When SrAcFeTaO₆ (space group P1̄, triclinic) is calculated with r2SCAN+U, the calculated least direct gap is 2.49 eV.
We ran r2SCAN+rVV10 on NiTiB₆N₆F₆ (space group P312, trigonal) and found that its formation energy is -2.08 eV/atom.
We ran HSE06 hybrid DFT on NaRuO₃ (space group R3̄, rhombohedral) and found that its calculated band gap is 2.31 eV.
We ran r2SCAN meta-GGA on Ni₆Ir (space group C2/m, monoclinic) and found that its formation energy is -0.01 eV/atom.
When Ni2MoO5 (space group P-1) is calculated with r2SCAN+U, the largest atomic moment is 1.68 μB, the magnetisation is 0.00 T and the lead of parallel spins over the best other order is -7 meV per magnetic atom.
We ran r2SCAN+rVV10 on Th₂SbON (space group I4̄m2, tetragonal) and found that its shear modulus is 52 GPa and its Young's modulus is 134 GPa.
We ran r2SCAN meta-GGA on Y₂Pt₃Si (space group Pc, monoclinic) and found that its formation energy is -1.22 eV/atom.
When Ba₃LaCuAs₄ (space group Pc, monoclinic) is calculated with r2SCAN meta-GGA, the density is 5.32 g/cm³, the energy above competing phases is 41 meV/atom and the cohesive energy is 4.07 eV/atom.
When cesium metaphosphate (space group Pbcm, orthorhombic) is calculated with r2SCAN0, the calculated band gap is 7.75 eV.
When Tc₂FeAl (space group P4/mmm, tetragonal) is calculated with r2SCAN meta-GGA, the formation energy is -0.18 eV/atom.
We ran r2SCAN+rVV10 on ScSn₂Bi₃ (space group Pbam, orthorhombic) and found that its density is 8.64 g/cm³, its energy above competing phases is 78 meV/atom, its cohesive energy is 3.34 eV/atom and its states at Fermi level is 0.45 per eV per atom.
When Mn₅AgGe₄ (space group R3̄, rhombohedral) is calculated with r2SCAN meta-GGA, the calculated band gap is 0.00 eV.
We ran r2SCAN meta-GGA on Sc3Co3SnGe2 (space group P-62m) and found that its shear modulus is 62 GPa and its Young's modulus is 157 GPa.
When arsenic tritelluride (space group R3c, rhombohedral) is calculated with r2SCAN+D4, the formation energy is 0.06 eV/atom. Experiment gives As2Te3 (C2/m) a formation enthalpy of -9 kcal/mol (298 K).
When Ta₃Fe₂Si (space group Cmcm, orthorhombic) is calculated with r2SCAN meta-GGA, the density is 12.93 g/cm³, the energy above competing phases is 91 meV/atom, the cohesive energy is 6.58 eV/atom and the states at Fermi level is 0.51 per eV per atom.
We ran r2SCAN meta-GGA on Ti₂FeCo₂Sb₃ (space group P3m1, trigonal) and found that its largest atomic moment is 3.12 μB, its magnetisation is 0.00 T and its lead of parallel spins over the best other order is -173 meV per magnetic atom.